Computed values

compound & system & method & remark & result \\
\hline
the aqueous oxidation of the Si-Si bond of Si(GeH3)2(OH)-SiH3 (a cluster model of SiGe) by HO2⁻ & 3 further explicit waters, etchant at 1 mol/L, multistep oxidation & PBE0-D3(BJ)/SMD//B3LYP-D4 & this method missed its lab check & free energy of the pre-reaction complex with respect to the isolated reactants at 25 °C -20.5 kJ/mol; ΔG‡(TS1) vs. separated reactants (Si–O formation, 25 °C) 26.0 kJ/mol; G$_{rel}$ of the intermediate (adduct, 25 °C, separated reactants as reference) 3.5 kJ/mol; relative Gibbs energy of TS2 at 25 °C (forming Si–O, breaking Si–Si and O–O, 2 H transfers, separated reactants = 0) 23.4 kJ/mol; G(product complex) − G(separated reactants) at 25 °C -510.4 kJ/mol \\
Si–O bond cleavage in the silicon oxynitride cluster model SiF$_{3}$-OSi(NH$_{2}$)$_{3}$ by HF in aqueous solution & 3 extra explicit H2O, [etchant] = 1 M, associative pathway & ωB97M-V/C-PCM//B3LYP-D4 & this method missed its lab check & free energy of the pre-reaction complex with respect to the isolated reactants at 25 °C 15.7 kJ/mol; G$_{rel}$ of the 1st intermediate (adduct, T = 25 °C, referenced to separated reactants) -5.0 kJ/mol; free energy of the second transition state (2 hydrogen transfers) with respect to the isolated reactants at 25 °C 9.0 kJ/mol; relative free energy at 25 °C of the adduct formed as the second intermediate, with the sum of the isolated reactants set to zero -17.1 kJ/mol; relative Gibbs energy of TS3 at 25 °C (Si-F bond formation and H transfer, separated reactants = 0) 16.7 kJ/mol; Int3 adduct free energy vs. free reactants (25 °C) -13.1 kJ/mol \\
NH$_{4}$⁺-assisted cleavage by F⁻ of the Si–Ge bond in a SiH$_{2}$(GeH$_{3}$)-GeH$_{3}$ cluster representing SiGe in water & 1 M pre-complexed etchant, +3 explicit H2O, direct reaction, no adduct formed & ωB97M-V/C-PCM//B3LYP-D4 & this method missed its lab check & free energy of the pre-reaction complex with respect to the isolated reactants at 25 °C 46.7 kJ/mol; Gibbs energy of the first intermediate relative to the separated reactants (with the bond broken and a new group on the center, 25 °C) 71.4 kJ/mol; ΔG(IM2) relative to isolated reactants (bond cleaved, new group on central atom, T = 25 °C) 68.7 kJ/mol; G$_{rel}$ of the 3rd TS (H transfer, T = 25 °C, zero at separated reactants) 77.5 kJ/mol; G(product complex) − G(separated reactants) at 25 °C -15.3 kJ/mol \\
aqueous Si(OH)F$_{2}$-OSiH$_{3}$ + F⁻ reaction (Si–O cleavage, SiO$_{2}$ cluster model) & 1 further explicit water, etchant at 1 mol/L, associative path & ωB97M-V/C-PCM//B3LYP-D4 & this method missed its lab check; with so few waters the separated reactants lie too high, so the etchant seems too reactive & free energy of the pre-reaction complex with respect to the isolated reactants at 25 °C -26.8 kJ/mol; ΔG‡(TS1) vs. separated reactants (Si–F formation, 25 °C) -8.4 kJ/mol; G$_{rel}$ of the intermediate (adduct, 25 °C, separated reactants as reference) -55.4 kJ/mol; Gibbs free energy ΔG at 25 °C of the second transition state, in which the Si–O bond breaks and H is transferred, referenced to infinitely separated reactants 24.0 kJ/mol; G(product complex) − G(separated reactants) at 25 °C -47.8 kJ/mol \\
the aqueous cleavage of the Ge-Sn bond of GeH3-SnH3 (a cluster model of GeSn) by F⁻ & 3 further explicit waters, etchant at 1 mol/L, direct path with no adduct & r2SCAN-D4/SMD//B3LYP-D4 & this method missed its lab check & free energy of the pre-reaction complex with respect to the isolated reactants at 25 °C 32.4 kJ/mol; Gibbs energy of the first transition state relative to the separated reactants (Ge-F forms, Ge-O forms and Ge-Sn breaks, 25 °C) 117.3 kJ/mol; relative free energy of the post-cleavage intermediate carrying a new group on its center (25 °C, sum of isolated reactants set to zero) 101.3 kJ/mol; ΔG(separated reactants → TS2) at 25 °C (H transfer) 131.4 kJ/mol; G(product complex) − G(separated reactants) at 25 °C 81.3 kJ/mol \\
neutral aqueous hydrolysis of SiH$_{2}$F-H at the Si–H bond & +3 explicit H2O, pure H2O, associative & ωB97M-V/SMD//B3LYP-D4 & this method missed its lab check & free energy of the pre-reaction complex with respect to the isolated reactants at 25 °C 22.2 kJ/mol; G$_{rel}$ of the 1st intermediate (adduct, T = 25 °C, referenced to separated reactants) 16.8 kJ/mol; relative free energy at 25 °C of the adduct formed as the second intermediate, with the sum of the isolated reactants set to zero 65.8 kJ/mol; Gibbs energy of the third transition state relative to the separated reactants (Si-H breaks and H transfer, 25 °C) 73.7 kJ/mol; G(product complex) − G(separated reactants) at 25 °C -69.6 kJ/mol \\
aqueous cleavage of the Si-N bond of SiH2(NH2)-NHSiH3 (a cluster model of hydrogen-rich nitride or polysilazane) by F⁻ & 3 extra explicit H2O, [etchant] = 1 M, associative pathway & DLPNO-CCSD(T)/CBS//B3LYP-D4 plus ωB97M-V/SMD solvation & this method missed its lab check & free energy of the pre-reaction complex with respect to the isolated reactants at 25 °C 24.7 kJ/mol; ΔG‡(TS1) vs. separated reactants (Si–F formation, 25 °C) 50.6 kJ/mol; G$_{rel}$ of the 1st intermediate (adduct, T = 25 °C, referenced to separated reactants) 35.7 kJ/mol; ΔG(separated reactants → TS2) at 25 °C (H transfer) 51.0 kJ/mol; relative free energy at 25 °C of the adduct formed as the second intermediate, with the sum of the isolated reactants set to zero 33.6 kJ/mol; ΔG(TS3, Si–O formation) vs. separated reactants at 25 °C 75.7 kJ/mol \\
aqueous In-As scission with HCl as the etching species (In(OH)$_{2}$(H$_{2}$O)-AsH$_{2}$ cluster for InAs) & explicit solvation by 3 extra waters, 1 molar etchant in preassociated form, bond from metal to entering group formed first & DLPNO-CCSD(T)/CBS//B3LYP-D4 plus ωB97M-V/SMD solvation & this method missed its lab check; includes the metal's uptake of water; the metal may hold too few waters & free energy of the pre-reaction complex with respect to the isolated reactants at 25 °C -53.3 kJ/mol; ΔG‡(TS1) vs. separated reactants (In–Cl formation, 25 °C) -35.3 kJ/mol; G$_{rel}$ of the 1st intermediate (intact bond, new metal-bound group other than H2O, T = 25 °C, referenced to separated reactants) -78.2 kJ/mol; ΔG(separated reactants → TS2) at 25 °C (H transfer) 29.8 kJ/mol; Gibbs energy of the 2nd intermediate with respect to the infinitely separated reactants at 25 °C (bond retained, new group other than water coordinated to the metal) -26.2 kJ/mol; free energy of the third transition state (In-As bond breaking) with respect to the isolated reactants at 25 °C -12.0 kJ/mol \\
aqueous cleavage of the Si-Sb bond of SiH2(OH)-SbH2 (a cluster model of antimony-doped silicon) by OH⁻ & 3 extra explicit H2O, [etchant] = 1 M, associative pathway & DLPNO-CCSD(T)/CBS//B3LYP-D4 plus ωB97M-V/SMD solvation & this method missed its lab check & free energy of the pre-reaction complex with respect to the isolated reactants at 25 °C -15.8 kJ/mol; ΔG‡(TS1) vs. separated reactants (Si–O formation, 25 °C) 45.2 kJ/mol; G$_{rel}$ of the 1st intermediate (adduct, T = 25 °C, referenced to separated reactants) -4.7 kJ/mol; ΔG(IM2) relative to isolated reactants (bond cleaved, new group on central atom, T = 25 °C) -53.4 kJ/mol; G$_{rel}$ of the 3rd TS (H transfer, T = 25 °C, zero at separated reactants) -18.0 kJ/mol; G(product complex) − G(separated reactants) at 25 °C -77.5 kJ/mol \\
aqueous cleavage of the B-O bond of [B(OH)3-OH]⁻ by H2O2 (keeping its O-O bond) & dissociative reaction path, 1 M etchant, 3 added explicit waters & DLPNO-CCSD(T)/CBS//B3LYP-D4 plus ωB97M-V/SMD solvation & this method missed its lab check & free energy of the pre-reaction complex with respect to the isolated reactants at 25 °C 8.6 kJ/mol; Gibbs energy of the first transition state relative to the separated reactants (B-O breaks and H transfer, 25 °C) 55.0 kJ/mol; ΔG(separated reactants → intermediate) for bond cleavage without replacement at 25 °C 14.6 kJ/mol; Gibbs free energy change ΔG on going from the separated reactants to the second TS (B–O bond formation) at 25 °C 40.7 kJ/mol; G(product complex) − G(separated reactants) at 25 °C 0.8 kJ/mol \\
aqueous oxidation of the Si-Si bond of SiH3-SiH3 (a cluster model of silicon) by HO2⁻ & 3 more waters included explicitly, 1 mol dm⁻³ etchant, oxidation proceeds stepwise & DLPNO-CCSD(T)/CBS//B3LYP-D4 plus ωB97M-V/SMD solvation & this method missed its lab check & free energy of the pre-reaction complex with respect to the isolated reactants at 25 °C 31.1 kJ/mol; ΔG‡(TS1) vs. separated reactants (Si–O formation, 25 °C) 36.1 kJ/mol; relative Gibbs energy of the intermediate (bond unbroken, 25 °C, separated reactants = 0) 24.0 kJ/mol; relative free energy ΔG of transition state 2 (Si–O formation with rupture of Si–Si and O–O) at 25 °C with the separated reactants taken as zero 43.7 kJ/mol; G(product complex) − G(separated reactants) at 25 °C -514.4 kJ/mol \\
Si–O bond scission by HF in water for the SiH$_{2}$(OSiH$_{3}$)–OSiH$_{3}$ cluster model of hydrogen silsesquioxane (HSQ) & 3 extra explicit H2O, [etchant] = 1 M, associative pathway & DLPNO-CCSD(T)/CBS//B3LYP-D4 plus ωB97M-V/SMD solvation & this method missed its lab check & free energy of the pre-reaction complex with respect to the isolated reactants at 25 °C 35.4 kJ/mol; Gibbs activation energy ΔG‡ of TS1 measured from the separate reactants (2 H transfers with formation of the Si-F bond, 25 °C) 65.8 kJ/mol; G$_{rel}$ of the intermediate (adduct, 25 °C, separated reactants as reference) 57.5 kJ/mol; G(TS2) − ΣG(isolated reactants) for Si–O bond breaking with 2 H transfers at 25 °C 60.2 kJ/mol; G(product complex) − G(separated reactants) at 25 °C 27.0 kJ/mol \\